DFT results

| crystal | space group | system | theory | remark | lowest optical phonon frequency at Γ (imaginary shown as negative) [cm⁻¹] |
|---|---|---|---|---|---|
| Li<sub>3</sub>Pt | Fm-3m | - | GGA-PBE | - | 193.5 |
| pyrite-type FeTe<sub>2</sub> | Pa-3 | - | GGA-PBEsol | - | 101.6 |
| RuIrGeSi | P4mm | - | GGA-PBEsol | - | 51.59 |
| GdAgOSe | I41md | - | SevenNet-l3i5 (machine-learned potential) | - | -178.2 |
| In<sub>4</sub>TeSe<sub>2</sub>S | P3m1 | - | PBE+D3(BJ) | - | 19.41 |
| W<sub>2</sub>Ta | P-3m1 | - | PET-OMat-S (machine-learned potential) | - | 143.4 |
| CsCuSnN<sub>2</sub> | P-4m2 | - | PET-OMat-S (machine-learned potential) | - | -44.40 |
| MoS<sub>2</sub> | - | freestanding sheet | GGA-PBE | - | 277.9 |
| W3RuN4 | P3m1 | - | PET-OMat-S (machine-learned potential) | - | 42.77 |
| SnO<sub>2</sub> | P4<sub>2</sub>/nmc | keeping the ZrO<sub>2</sub> lattice | GGA-PBEsol | - | -84.39 |
| HgZnS<sub>2</sub> | P3m1 | - | PET-OMat-S (machine-learned potential) | - | 44.50 |
| YAg | Cmcm | - | GGA-PBEsol | - | 91.51 |
| Ba2HfPbO6 | P4/mmm | - | PET-MAD-S 1.6+D3(BJ) (machine-learned potential) | - | 81.35 |
| Ni<sub>2</sub>Au<sub>2</sub>CdGe | P-6m2 | - | PET-OMat-S (machine-learned potential) | - | -75.48 |
| CaMnPb | P4/nmm | - | DFT-LDA | not the ground state | 53.75 |
| ZrN | P6<sub>3</sub>/mmc | ε<sub>biax</sub> = -4.5% in the (0001) plane | PET-OMat-S (machine-learned potential) | - | 175.6 |
| MgCdS<sub>2</sub> | P3m1 | under 8 GPa pressure | DFT-LDA | - | 36.48 |
| CuPt-type InGaP<sub>2</sub> | - | ε<sub>biax</sub> = +0.75% in the (0001) plane | GGA-PBE | - | 65.07 |
| TiV | R-3m | - | PET-MAD-S 1.6 (machine-learned potential) | - | 60.38 |
| CdZnSSe | R3m | - | Stillinger-Weber (force field) | - | 89.44 |
| SnGeSi<sub>2</sub>O<sub>8</sub> | P2/m | - | rigid-ion Morse (force field) | - | -89.03 |
| Ga<sub>2</sub>AlAs<sub>3</sub> | P3m1 | - | PET-MAD-S 1.6 (machine-learned potential) | - | 59.32 |
| CdZnS<sub>2</sub> | R3m | - | Stillinger-Weber (force field) | - | 98.45 |
| BaSrZr<sub>2</sub>O<sub>6</sub> | Fm-3m | - | MACE-MPA-0+D3(BJ) (machine-learned potential) | - | -147.6 |